Computed values

tetragonal BaRu2Ga6 (I4/mmm); r²SCAN; calculated Eg 0.00 eV